Calculated properties

r2SCAN+rVV10 gives the reaction O-H* + HfCl4 → O-HfCl3* + HCl at a full inhibitor layer of aniline (bound by aniline → C6H6N* + H*; 1.4 per nm²), less one molecule per cell, on dried amorphous SiO2, with strained, exposed Si and 1.4 free OH per nm² (1.45 nm² cell) (remark: one patch of a glass that a learned potential made; the slab has a lower form) a Bader atomic charge of the O atom taking part in the reaction, at the transition state of -1.48 e, a Bader atomic charge of the H atom taking part in the reaction, at the transition state of 0.49 e, a Bader atomic charge of the Hf atom taking part in the reaction, at the transition state of 2.48 e and a Bader atomic charge of the Cl atom taking part in the reaction, at the transition state of -0.52 e.